First-principles data

Calculations on a Pt<sub>C</sub> center in Si<sub>2</sub>CN<sub>4</sub> (space group Aea2) with r2SCAN with HSE06 band edges (remark: the carriers may be the host's own; a charge may not be stable) yield a lower end of the stable charge-state range of -4 e.